| crystal | symmetry | functional | remark | result |
|---|---|---|---|---|
| Bi7Se11 | R-3m | r2SCAN+rVV10 | - | energy relative to competing phases 39 meV/atom; Fermi-level density of states 0.22 per eV per atom |
| CuMgBeInTe4 | I-4 | r2SCAN+rVV10 | - | energy relative to competing phases 32 meV/atom; cohesive energy per atom 3.32 eV per atom |
| RbY4Ge5 | Cmcm | r2SCAN | - | energy relative to competing phases 39 meV/atom; Fermi-level density of states 0.50 per eV per atom |
| Ca3GeSe2S2 | Cmc21 | r2SCAN+rVV10 | - | energy relative to competing phases 44 meV/atom |
| ScAg3Hg2 | P-62m | r2SCAN | - | energy relative to competing phases 25 meV/atom; Fermi-level density of states 0.34 per eV per atom |
| Rb7Hg4TlTe4 | P-43m | r2SCAN+rVV10 | with spin-orbit coupling | energy relative to competing phases 35 meV/atom |
| Lu7GeNb7WO32 | P2 | r2SCAN | - | energy relative to competing phases 29 meV/atom |
| Nb2Co3Ge | P63/mmc | r2SCAN | - | energy relative to competing phases 53 meV/atom; Fermi-level density of states 0.63 per eV per atom |
| LiTaIrIn | F-43m | r2SCAN | - | energy relative to competing phases 34 meV/atom |
| NbN | P-62m | r2SCAN | - | energy relative to competing phases -103 meV/atom; Fermi-level density of states 0.12 per eV per atom |
| Ga4Al12GeAs15 | R3m | r2SCAN | - | energy relative to competing phases 39 meV/atom; Fermi-level density of states 0.19 per eV per atom |
| GdAl23GeSi5O48 | Pm | r2SCAN | - | energy relative to competing phases 74 meV/atom |
| Nb3As | Pm-3n | r2SCAN | - | energy relative to competing phases 79 meV/atom; Fermi-level density of states 0.36 per eV per atom |
| Sc7AlO12 | R-3 | HSE06 | - | energy relative to competing phases 2 meV/atom |
| Sn7O8 | P21/c | r2SCAN | with spin-orbit coupling | energy relative to competing phases 51 meV/atom |
| LaBi6SbS12 | P21/m | r2SCAN+rVV10 | - | energy relative to competing phases 14 meV/atom |
| HfTi2TaNbC4N | Cm | r2SCAN | - | energy relative to competing phases 44 meV/atom; Fermi-level density of states 0.28 per eV per atom |
| PbHfO3 | Pbam | r2SCAN | with spin-orbit coupling | energy relative to competing phases 33 meV/atom |
| LiLa3MgO6 | R-3c | r2SCAN | - | energy relative to competing phases 39 meV/atom |
| Th2TeSe | R-3m | r2SCAN+rVV10 | with spin-orbit coupling | energy relative to competing phases 52 meV/atom |
| NaAgSc2O4 | P-3m1 | r2SCAN+rVV10 | - | energy relative to competing phases 1 meV/atom |
| Hf11Au6N6 | Pmmn | r2SCAN | with spin-orbit coupling | energy relative to competing phases 42 meV/atom |
| Hf10C6As5 | P-6m2 | r2SCAN | - | energy relative to competing phases 71 meV/atom; Fermi-level density of states 0.43 per eV per atom |
| YCu2ScS4 | P2/m | r2SCAN | - | energy relative to competing phases -6 meV/atom |
| ScZrC | Pmmn | r2SCAN | - | energy relative to competing phases 34 meV/atom; Fermi-level density of states 0.65 per eV per atom |
| Sc5Hf5C2N8 | R-3m | r2SCAN | - | energy relative to competing phases 10 meV/atom; cohesive energy per atom 7.22 eV per atom |
| Bi(OH)2F | Pmmn | r2SCAN+D4 | with spin-orbit coupling | energy relative to competing phases 59 meV/atom |
| Mg3Co2Mn2O8 | C2/m | r2SCAN+U | - | energy relative to competing phases 33 meV/atom |
| Os3Ir7Al11 | Cmmm | r2SCAN | - | energy relative to competing phases 19 meV/atom; cohesive energy per atom 6.30 eV per atom; Fermi-level density of states 0.15 per eV per atom |
| Na2CaMn2GeV2O12 | I41/acd | r2SCAN | - | energy relative to competing phases -8 meV/atom |
| AlB12C6N10 | Amm2 | r2SCAN | - | energy relative to competing phases 90 meV/atom; cohesive energy per atom 6.81 eV per atom; Fermi-level density of states 0.00 per eV per atom |
| Gd2YMg2Si3O11N | I-4 | r2SCAN | - | energy relative to competing phases 23 meV/atom |